CoPtCu [I4mm, #107], (100)-oriented surface, 4.0 Å thick film; PBEsol; workfunction: 4.91 eV
La5FeAg2 [Pbam], (010) surface, 12.2 Å film; HISS (remark: doubtful: it includes the strain energy of another functional's geometry); E_surf: 0.59 J m⁻²
SnGe5 [P-3m1, #164], neutral tin self-interstitial, 36 atoms per supercell; HSE12 (remark: doubtful: the cell, or its vacuum, may be too small for this result); electronic DOS in a window of about ±0.4 eV centered on the Fermi energy: 0.133 states/eV per atom
ZrTaAlC [P6_3mc, #186]; HSE06; electronic DOS in a window of about ±0.2 eV centered on the Fermi energy: 0.275 states/eV per atom
4Hc-TaSe2; HISS; electronic DOS in a window of about ±0.4 eV centered on the Fermi energy: 0.536 states/eV per atom
CoCr2Te4, (001) thin film, roughly 12 angstroms thick, using the ordered phase's crystallographic axes, outermost tellurium atoms replaced by sulfur; r2SCAN; magnetic moment: 1.02 μ_B/atom
InAlPSb [P3m1, #156], (11-20)-oriented surface, 10.6 Å thick film; PET-OMAD-S (machine-learned potential); E_surf: 0.44 J m⁻²
FeCo3Ga2 [P4/mmm, #123], (101)-oriented surface, 5.4 Å thick film; r2SCAN (remark: doubtful); magnetic moment: 1.21 μ_B/atom
CdSiAs2 [P-4m2, #115], neutral cadmium on the arsenic site, vs. pure elements, 32 atoms/cell; PBEsol; formation enthalpy: 0.95 eV
SbS2 [C2/m, #12], 2D sheet, 1-layer; HSE06+D3; EA: 3.09 eV
MgPb3S3Se [Cm], (010) surface, 10.2 Å film; PBEsol+SOC; EA: 4.32 eV
Hf5Ti5Ge6 [Amm2, #38]; r2SCAN; lattice parameter along the a axis: 5.311 Å; unit-cell parameter b: 13.36 Å; unit-cell parameter c: 7.818 Å
MgCd2ZnO4 [C2/m, #12], (010)-oriented surface, 6.3 Å thick film; HISS; computed energy band gap: 2.19 eV
La2Ni2Ga [C2/c, #15], (010)-oriented surface, 5.5 Å thick film; HSEsol; computed energy band gap: 0.00 eV
TiTaMoCo [F-43m, #216]; r2SCAN; atomic volume: 14.8 A^3/atom
Mg4STe3 [Pmn21], Au substituting for Mg (site 3 of 3), 1 in 16; rev-vdW-DF2; computed widest gap in the density of states around E_F: 1.778 eV; computed gap between the highest occupied and lowest unoccupied levels: 0.177 eV
SrAu2In [R-3m, #166], substitutional cadmium impurity at the indium site, 1 out of 8; HSE06; electronic DOS in a window of about ±0.4 eV centered on the Fermi energy: 0.387 states/eV per atom
VCr2Mn [I4/mmm], (100) surface, 6.0 Å film; PBEsol (remark: doubtful); magnetic moment: 0.14 μ_B/atom
InGeTe3 [P21/m], (010) surface, 4.2 Å film; WC; electronic DOS in a window of about ±0.2 eV centered on the Fermi energy: 0.419 states/eV per atom
CdZn2Te3 [Cmc2_1, #36]; PBEsol; bulk modulus K: 47 GPa
Mg2NiSi [P6_3/mmc, #194], (11-20)-oriented surface, 4.1 Å thick film; HSE06; computed energy band gap: 0.00 eV
Zr2S3 [R-3, #148], substitutional hafnium impurity at the zirconium site (site 2 of 3), 1 out of 16; r2SCAN; energy of substitution: 0.21 eV
Zn2SnSe4 [P-42m], neutral Sn interstitial, 28-atom cell; LAK; computed widest gap in the density of states around E_F: 0.432 eV; computed gap between the highest occupied and lowest unoccupied levels: 0.432 eV
Ti8In [I4/mmm], (100) surface, 4.4 Å film; r2SCAN; E_surf: 2.19 J m⁻²